Calculated properties

crystal	case	functional	remark	direction-averaged optical permittivity
Sc-W co-doped m-Hf0.5Zr0.5O2 (P21/c), 12.5 cat% Sc and 6.25 cat% W	stress-free, Hf13Zr13Sc4W2O64 SQS supercell, one configuration	r2SCAN	not checked against measurements	4.82
P42/nmc tetragonal ZrO2:(Sc,Cl), Sc on 6.25% of cation sites, Cl on 3.12% of anion sites	stress-free, Zr30Sc2O62Cl2 SQS supercell, one configuration	PBEsol	not checked against measurements; the tetragonal cell is distorted, and is tetragonal only on average	5.54
Hf0.5Zr0.5O2, tetragonal, S.G. P42/nmc, cation sites 6.25% Al and 6.25% P	stress-free, Hf14Zr14Al2P2O64 SQS supercell, one configuration	r2SCAN	not checked against measurements; the tetragonal cell is distorted, and is tetragonal only on average	4.65
m-Hf0.5Zr0.5O2 in P21/c with S replacing anions on 1.56% of anion sites	stress-free, Hf16Zr16O63S SQS supercell, one configuration	HSE06	not checked against measurements	4.50
tetragonal (P42/nmc) Hf0.5Zr0.5O2 with Eu on 12.5% of the cation sites and compensating vacancies on 3.12% of the O sites	stress-free, one quasi-random Hf14Zr14Eu4O62 cell	r²SCAN+rVV10	not checked against measurements; the tetragonal cell is distorted, and is tetragonal only on average; nearer to cubic than to tetragonal	4.84
Sc/H co-substituted polar orthorhombic Hf0.5Zr0.5O2, Sc at 3.12% of the cation sublattice and H at 1.56% of the anion sublattice	stress-free, Zr16Hf15ScO63H SQS supercell, one configuration	LDA	not checked against measurements	5.34
ZrO2, tetragonal, S.G. P42/nmc, cation sites 6.25% Sr and 12.5% Ta	stress-free, Zr26Ta4Sr2O64 SQS supercell, one configuration	LDA	not checked against measurements	5.59
polar Pca2₁ phase of HfO2 with 3.12 cat.% Ba and 3.12 cat.% Mo	stress-free, Hf30BaMoO64 SQS supercell, one configuration	HSE06	not checked against measurements	4.48
polar orthorhombic (Pca21) ZrO2 with Ge on 3.12% of the cation sites and Sn on 3.12% of the cation sites	stress-free, one quasi-random Zr30GeSnO64 cell	r²SCAN+rVV10	not checked against measurements	5.01
tetragonal P42/nmc ZrO2 with Ho substituting 12.5% of the cation sites and charge-compensating vacancies on 3.12% of the O sites	stress-free, Zr28Ho4O62 SQS supercell, one configuration	HSE06	not checked against measurements	4.60
polar Pca2₁ phase of ZrO2 with 6.25 cat.% Sc and 3.12 cat.% W	stress-free, Zr29Sc2WO64 SQS supercell, one configuration	r2SCAN	not checked against measurements	5.08
polar orthorhombic (Pca21) Hf0.5Zr0.5O2 with Na on 6.25% of the cation sites and compensating vacancies on 4.69% of the O sites	stress-free, Hf15Zr15Na2O61 SQS supercell, one configuration	PBEsol	not checked against measurements	5.11